Computed values

the intermediate state in Si-Ge bond cleavage by H3PO4(aq) in SiGe modeled as the cluster SiH2(GeH3)-GeH3 (3 further explicit waters, etchant at 1 mol/L, direct path with no adduct; at this point: with the bond broken and a new group on the center) was studied in ωB97M-V/SMD//B3LYP-D4, where its IAO partial charge of the central Si equals 0.87 e, its partial charge on the leaving germanium from intrinsic atomic orbital analysis equals -0.28 e and its Wiberg bond order (WBO) of the new silicon–oxygen bond equals 0.65.
Within ωB97M-V/SMD//B3LYP-D4, the third transition state in the aqueous cleavage of the Si-Si bond of Si(SiH3)(OH)2-SiH3 (a cluster model of silicon) by HF2⁻ (3 further explicit waters, etchant at 1 mol/L, associative path; at this point: H transfer) is found to have an IAO partial charge of the central Si of 1.55 e and a partial charge on the leaving silicon from intrinsic atomic orbital analysis of -0.06 e.
Within ωB97M-V/SMD//B3LYP-D4, the second intermediate in the aqueous cleavage of the Si-Si bond of SiH(OSiH3)(SiH3)-SiH3 (a cluster model of silicon's native oxide) by OH⁻ (3 further explicit waters, etchant at 1 mol/L, associative path; at this point: with the bond broken and a new group on the center) is found to have an IAO partial charge of the central Si of 1.18 e and a partial charge on the leaving silicon from intrinsic atomic orbital analysis of -0.24 e.
Within ωB97M-V/SMD//B3LYP-D4, the third transition state in the aqueous cleavage of the Si-Si bond of SiH(OH)-SiH2 in the ring SiH(OH)(SiH2)4 (a cluster model of amorphous silicon) by HF (3 further explicit waters, etchant at 1 mol/L, associative path; at this point: H transfer) is found to have an IAO partial charge of the central Si of 1.27 e and a partial charge on the leaving silicon from intrinsic atomic orbital analysis of -0.18 e.